Simulation summary

Formula  Symmetry  Method  a-axis length [angstrom]  c-axis lattice parameter [angstrom]
BaCrS2  P4/nmm  DFT (r2SCAN)  4.601  9.171